DFT results

cyclo[C(CH2CH3)CH2CH2CH2CH2CH]_ads → cyclo[C(CH2CH3)CH2CH2CH2CHCH]_ads + H_ads at the ruthenium (10-11) surface by harmonic transition-state theory on optB88-vdW//rev-vdW-DF2 (remark: the same calculation in rev-vdW-DF2 missed its lab check on barriers) → base-10 logarithm of the forward reaction rate constant in s⁻¹ at 200 °C 12.6, base-10 logarithm of the forward reaction rate constant in s⁻¹ at 300 °C 12.6, base-10 logarithm of the forward reaction rate constant in s⁻¹ at 400 °C 12.7, log₁₀(k_−1/s⁻¹), reverse step, per site with θ = 1 for each reacting adsorbate, T = 300 °C 6.6, log10 of the reaction probability per gas-surface collision at 300 °C 0.0
the reaction CCHO* + O* → CCO* + OH* on Mo(111) by harmonic transition-state theory on optB88-vdW//rev-vdW-DF2 (remark: the same calculation in rev-vdW-DF2 missed its lab check on barriers) → log10 of the forward rate constant in s⁻¹ at 200 °C, per site at unit coverages -0.8, log10 of the forward rate constant in s⁻¹ at 300 °C, per site at unit coverages 1.6, log10 of the forward rate constant in s⁻¹ at 400 °C, per site at unit coverages 3.2, log₁₀(k_−1/s⁻¹), reverse step, per site with θ = 1 for each reacting adsorbate, T = 300 °C 4.6
reaction RhO(EtCp)* → Rh(EtCp)* + O* on Rh(111) by harmonic transition-state theory on optB88-vdW//rev-vdW-DF2 (remark: the same calculation in rev-vdW-DF2 missed its lab check on barriers) → base-10 logarithm of the forward reaction rate constant in s⁻¹ at 200 °C 11.5, base-10 logarithm of the forward reaction rate constant in s⁻¹ at 300 °C 11.8, base-10 logarithm of the forward reaction rate constant in s⁻¹ at 400 °C 12.0, log₁₀(k_−1/s⁻¹), reverse step, per site with θ = 1 for each reacting adsorbate, T = 300 °C 9.4